First-principles data

Compound  Case  Theory  Remark  Result
reaction NiCp2* → Ni(cyclo[CCHCHCHCH])(Cp)* + H* on Ni(111)  -  harmonic transition-state theory on optB88-vdW//rev-vdW-DF2  the same calculation in rev-vdW-DF2 missed its lab check on barriers; an adsorbate's ring lies on the surface, and has nearly left its metal  log10 k$_b$ (s⁻¹ per site, unit coverages) at 300 °C -9.4
dissociation of adsorbed N$_2$O into adsorbed N$_2$ and O on CO-precovered Ru(0001) (9.8 CO per nm²)  cell cross-section 1.02 nm^2  harmonic transition-state theory on RPBE//rev-vdW-DF2  -  log10 k$_b$ (s⁻¹ per site, unit coverages) at 300 °C -15.4; log10(s$_r$) at 300 °C, with s$_r$ the reactive sticking coefficient without blocking by the layer -12.8
the reaction WOCl4* → WCl4* + O* on Si-terminated tetragonal WSi2(112) precovered with 14.5 Si per nm²  1.24 nm² cell  harmonic transition-state theory on optB88-vdW//rev-vdW-DF2  the same calculation in rev-vdW-DF2 missed its lab check on clean surfaces' barriers; the surface itself rearranges; an adsorbed state may be short-lived; the layer rearranges into a lower form than its reference; the barrier may be too high, as the path starts above the reactants' lowest state; the saddle has no imaginary mode on a rigid slab; the search may have missed a lower arrangement of the layer; further bonds break past the saddle  log10 k$_b$ (s⁻¹ per site, unit coverages) at 300 °C -4.5
H loss from adsorbed Si$_2$H$_6$ to give SiH$_3$SiH$_2$* and H* on the Co/Si termination of CoSi(100) after preadsorption of 8.5 Cl atoms nm⁻²  cell cross-section 1.17 nm^2  harmonic transition-state theory on rev-vdW-DF2  this method missed its lab check on clean surfaces' barriers; the surface itself rearranges; the layer rearranges into a higher form than its reference, and a lower one may exist  log10 k$_b$ (s⁻¹ per site, unit coverages) at 300 °C 10.2
the reaction Si2H6* → 2 SiH3* on Si-terminated PtSi(011) (axes b < a < c) precovered with 15.8 Si per nm²  1.58 nm² cell  harmonic transition-state theory on rev-vdW-DF2  this method missed its lab check on clean surfaces' barriers; the surface itself rearranges; the layer rearranges into a lower form than its reference; the search may have missed a lower arrangement of the layer  log10 k$_b$ (s⁻¹ per site, unit coverages) at 300 °C -8.8
reaction I2* → 2 I* on N-terminated ε-TaN(10-11)  -  harmonic transition-state theory on RPBE//rev-vdW-DF2  no saddle, as the path falls straight to the products; a reactant or product has no intact minimum  log10 k$_b$ (s⁻¹ per site, unit coverages) at 300 °C -22.6
elementary step CH$_3$CCHCCH$_3$* → CH$_3$CCHCCH$_2$* + H* on the Al/Cu-terminated θ-CuAl$_2$(101) surface  -  harmonic transition-state theory on r2SCAN+rVV10//rev-vdW-DF2  the same calculation in rev-vdW-DF2 missed its lab check on barriers  log10 k$_b$ (s⁻¹ per site, unit coverages) at 300 °C 3.8
CH$_3$CH$_2$OH(ad) → CH$_3$CH$_2$O(ad) + H(ad) on Cp/Mo(110) (Cp precoverage 2.3 × 10¹⁴ cm⁻²)  cell cross-section 1.75 nm^2  harmonic transition-state theory on RPBE//rev-vdW-DF2  -  log10 k$_b$ (s⁻¹ per site, unit coverages) at 300 °C -1.1
the reaction Al(Me-amd)I* → AlI* + Me-amd* on Al-terminated NiAl(100)  Me-amd: N,N'-dimethylacetamidinate  harmonic transition-state theory on RPBE//rev-vdW-DF2  a lower minimum than the products' lies just after the saddle  log10 k$_b$ (s⁻¹ per site, unit coverages) at 300 °C 5.6
surface Al(CH$_3$)$_3$ splitting into Al(CH$_3$)$_2$ and CH$_3$, all adsorbed, on Al/Ir-terminated IrAl(110) precovered with 2.9 PF$_3$ per nm²  cell cross-section 1.02 nm^2  harmonic transition-state theory on RPBE//rev-vdW-DF2  a bond is so stretched that an adsorbate may be little more than its pieces; no saddle, as the path falls straight to the products  log10 k$_b$ (s⁻¹ per site, unit coverages) at 300 °C 3.2
SiH$_3$Cl* → SiH$_3$* + Cl* on Ni/Si-terminated NiSi(111) with 0.6 iPr-dad per nm²  1.54 nm² cell, iPr-dad: 1,4-diisopropyl-1,4-diazabutadiene  harmonic transition-state theory on rev-vdW-DF2  this method missed its lab check on clean surfaces' barriers; the saddle is mainly another motion than the bond's breaking; further bonds break past the saddle  log10 k$_b$ (s⁻¹ per site, unit coverages) at 300 °C -1.7; log10(s$_r$) at 300 °C, with s$_r$ the reactive sticking coefficient without blocking by the layer -1.7
the reaction CoCl2* → CoCl* + Cl* on Si-terminated CoSi2(111) precovered with 9.0 Cl per nm²  1.12 nm² cell  harmonic transition-state theory on r2SCAN+rVV10//rev-vdW-DF2  the same calculation in rev-vdW-DF2 missed its lab check on clean surfaces' barriers; the surface itself rearranges; the layer rearranges into a higher form than its reference, and a lower one may exist; the saddle has no imaginary mode on a rigid slab; may include a further rebuilding of the surface; the saddle is mainly another motion than the bond's breaking  log10 k$_b$ (s⁻¹ per site, unit coverages) at 300 °C 7.3
dissociation of adsorbed CH$_3$CHO into adsorbed CH$_3$CO and H on Pt(111)  -  harmonic transition-state theory on RPBE//rev-vdW-DF2  -  log10 k$_b$ (s⁻¹ per site, unit coverages) at 300 °C 2.3; log10 of the fraction of gas-phase collisions with the surface that lead to reaction at 300 °C -9.5
HCN* dissociation into CH* + N* on ScSi(010) (Sc/Si termination, c < a < b setting)  -  harmonic transition-state theory on r2SCAN+rVV10//rev-vdW-DF2  the same calculation in rev-vdW-DF2 missed its lab check on barriers; a lower minimum than the products' lies just after the saddle  log10 k$_b$ (s⁻¹ per site, unit coverages) at 300 °C 3.0
reaction between adsorbed Al(CH3CH(CH2)CH3)2 and adsorbed RuF5 yielding Al(CH3CH(CH2)CH3)2F and RuF4 adsorbates on aluminum-terminated RuAl(100)  -  harmonic transition-state theory on optB88-vdW//rev-vdW-DF2  the same calculation in rev-vdW-DF2 missed its lab check on barriers; only an estimate, as no saddle converged  log10 k$_b$ (s⁻¹ per site, unit coverages) at 300 °C -10.9
dissociation of adsorbed AlI$_3$ into adsorbed AlI$_2$ and I on the Al/Rh-terminated RhAl(110) surface  -  harmonic transition-state theory on optB88-vdW//rev-vdW-DF2  the same calculation in rev-vdW-DF2 missed its lab check on barriers; a pose with a barely broken bond is lower; it probably has a faster way to split; no saddle, as the path falls straight to the products  log10 k$_b$ (s⁻¹ per site, unit coverages) at 300 °C 10.2